Calculated properties

compound  space group  case  functional  remark  result
La2PtNi4Sb3  C222, #21  Cd atom occupying a Sb lattice site (Cd_Sb) (5-fold site), on 1 of 9 sublattice sites  SOGGA  -  density of states within about 0.4 eV of the Fermi energy 0.740 states/eV per atom
RbSnCl2I (110) surface  P-1, #2  thickness t = 4.6 Å  PBEsol  -  electron affinity χ 2.51 eV
Ti2ZnN  Cmcm  (001) surface, 8.3 Å film  MS-B86bl  -  density of states within about 0.2 eV of the Fermi energy 0.662 states/eV per atom
Ag6InSb  P4/mmm, #123  neutral vacant Sb site (Vac_Sb), 32 atoms/cell  r2SCAN  -  mean outward relaxation of the nearest neighbours around the defect -0.076 Å; largest displacement magnitude among host-lattice atoms 0.099 Å
AgHg2AlTe4  I-42m, #121  Pb atom occupying an Ag lattice site (Pb_Ag), on 1 of 4 sublattice sites  r2SCAN  doubtful  energy of substitution 0.57 eV
HgZn2S3  R3  neutral S vacancy (site 1 of 4), 24-atom cell, from the pure elements  HSE06  doubtful: it includes the strain energy of another functional's geometry  formation enthalpy 1.82 eV
Sc3CuZn3Si2  P31m, #157  neutral vacant Sc site (Vac_Sc), 27 atoms/cell  PBEsol  -  density of states within about 0.4 eV of the Fermi energy 0.379 states/eV per atom
CaFeCoC2  I-4m2, #119  Sr atom occupying a Ca lattice site (Sr_Ca), on 1 of 5 sublattice sites  TM  doubtful: it includes the strain energy of another functional's geometry  energy of substitution 0.26 eV
Mg6Pd2Zn (11-20) surface  P-3m1, #164  thickness t = 6.9 Å  HSE06  -  calculated band gap Eg 0.00 eV
Ta3Re3S11Cl  P-1, #2  far configuration  rMS-RPBEl  doubtful: it includes the strain energy of another functional's geometry  pair interaction energy E_int (negative values indicate attraction) 0.282 eV
SrMnSb2 (100) surface  P4/nmm, #129  thickness t = 8.7 Å  SCAN+rVV10  not the ground state; doubtful: it includes the strain energy of another functional's geometry  surface energy γ 0.89 J/m²
Mg7Au  Fm-3m, #225  -  LDA  doubtful  density of states within about 0.4 eV of the Fermi energy 0.479 states/eV per atom
K4InBr4Cl  I4/m  -  r²SCAN+D3(BJ)  -  effective mass of electrons 0.73 mₑ
Mg3Sc2Au2Zn  P-4m2  neutral Au-on-Sc antisite, 32-atom cell  PBEsol  -  density of states within about 0.4 eV of the Fermi energy 0.510 states/eV per atom
MgCd3STe3  P3m1, #156  -  r²SCAN+D4+SOC  -  effective mass of electrons 0.13 mₑ
Na2CaP2O7  P-1, #2  -  PBEsol  -  calculated largest energy gap near the Fermi level 5.065 eV; calculated E_LUMO − E_HOMO 5.065 eV